With DFT (LDA), we obtain for Pd$_2$Ti (I4/mmm) (+3% [100] uniaxial strain) (remark: without LO-TO splitting) a maximum zone-center phonon frequency (no LO-TO splitting) of 220 cm⁻¹.

Calculations on InNi$_2$Sn (P4/mmm) with OFR2 yield a cell volume per atom of 15.1 Å^3/atom.

Calculations on Cu2CdGeSe2S2 (P1) with DFT-PBEsol yield a Voigt–Reuss–Hill shear modulus of 26.56 GPa, an E$_{VRH}$ of 70.92 GPa, a highest zone-center phonon frequency of the computed cell of 335.9 cm⁻¹, a formation energy referenced to the I$\bar{4}$ phases of Cu$_2$CdGeSe$_4$ and Cu$_2$CdGeS$_4$ of 2.644 meV per atom, a polycrystalline Poisson's ratio ν (Hill average) of 0.335 and a longitudinal sound velocity v$_l$ (polycrystalline) of 4.502 km s⁻¹.

Calculations on CoSn2 (Fm-3m) (-0.5% biaxial strain in the (001) plane) with MACE-MPA-0 (machine-learned potential) (remark: without LO-TO splitting) yield a maximum zone-center phonon frequency (no LO-TO splitting) of 191 cm⁻¹.